Simulation summary

Task: estimate the r2SCAN result for Ti3VSi2N2 (P-3m1, trigonal).
Answer: energy of formation -1.20 eV/atom